{"compound": "As2 C2 Mo1 Ti3", "space_group": "P3m1", "method": "HSE06", "remark": "doubtful: it includes the strain energy of another functional's geometry", "energy of formation [eV per atom]": -0.88}
{"compound": "Ga3 In1 S2 Te2", "space_group": "P3m1", "method": "LDA", "energy of formation [eV per atom]": -0.41}
{"compound": "C2 Hf4 In1 P1", "space_group": "P6̄m2", "method": "PBEsol", "energy of formation [eV per atom]": -0.97}
{"compound": "Ca1 Mg1 Sb1", "space_group": "I4/mmm", "method": "LDA", "energy of formation [eV per atom]": -0.81}
{"compound": "Sc2VC2", "space_group": "C2/c", "method": "optB86b-vdW", "remark": "doubtful: it includes the strain energy of another functional's geometry", "energy of formation [eV per atom]": -0.62}
{"compound": "Ag1 Au1 F8 Na2", "space_group": "Fmmm", "method": "PET-MAD-S 1.6 (machine-learned potential)", "energy of formation [eV per atom]": -1.91}
{"compound": "Ru1 Sn2", "space_group": "I4/mcm", "method": "r²SCAN-L", "energy of formation [eV per atom]": -0.08}
{"compound": "Al2 Nb1 Ti2 W1", "space_group": "I4mm", "method": "PBEsol", "energy of formation [eV per atom]": -0.25}
{"compound": "Al2 Li2 S3 Se1", "space_group": "C2", "method": "mBEEF", "energy of formation [eV per atom]": -1.44}
{"compound": "Ge1 K2 Mg3 P4", "space_group": "C222", "method": "SCAN", "remark": "doubtful: it includes the strain energy of another functional's geometry", "energy of formation [eV per atom]": -0.62}
{"compound": "Al1 Na1 O4 Si1", "space_group": "I4̄", "method": "WC", "energy of formation [eV per atom]": -2.73, "measured": "Al1 Na1 O4 Si1 (nepheline, P63): formation enthalpy = -504 kcal/mol (298 K)"}
{"compound": "LiInC", "space_group": "F-43m", "method": "r2SCAN", "energy of formation [eV per atom]": 0.28}
{"compound": "NbWGeC3", "space_group": "P3m1", "method": "r2SCAN", "energy of formation [eV per atom]": 0.36}
{"compound": "Mg1 O1 Zr3", "space_group": "Pm3̄m", "method": "LDA", "energy of formation [eV per atom]": -1.22}
{"compound": "Hg1 S1 Se4 Zn4", "space_group": "I4̄m2", "method": "HSE06", "energy of formation [eV per atom]": -0.76}
{"compound": "Cd4 Ga1 La2 Sn1 Zn2", "space_group": "C222", "method": "r2SCAN", "energy of formation [eV per atom]": -0.34}
{"compound": "AgCu2VSe4", "space_group": "P-42m", "method": "PET-OMAD-S (machine-learned potential)", "energy of formation [eV per atom]": -0.41}
{"compound": "Ag2 Cl6 Te1", "space_group": "R3̄", "method": "TM", "remark": "doubtful: it includes the strain energy of another functional's geometry", "energy of formation [eV per atom]": -0.59}
{"compound": "Al2 Hf1 Mg1 O6", "space_group": "R3", "method": "r²SCAN+D3(BJ)-ATM", "remark": "doubtful: it includes the strain energy of another functional's geometry", "energy of formation [eV per atom]": -3.36}
{"compound": "Y2NiAuC", "space_group": "P4/mmm", "method": "HSE06", "energy of formation [eV per atom]": -0.57}
{"compound": "As2 Fr2 Ga2 O1", "space_group": "C2/m", "method": "BEEF-vdW", "energy of formation [eV per atom]": -0.80}
{"compound": "C15b Laves phase MgSnCu₄", "method": "r2SCAN", "energy of formation [eV per atom]": -0.12}
{"compound": "Hg2 Pb1 Se1 Te2", "space_group": "P3m1", "method": "optB86b-vdW", "remark": "doubtful: it includes the strain energy of another functional's geometry", "energy of formation [eV per atom]": -0.17}
{"compound": "BaPdInSi2", "space_group": "I4mm", "method": "rev-vdW-DF2", "energy of formation [eV per atom]": -0.46}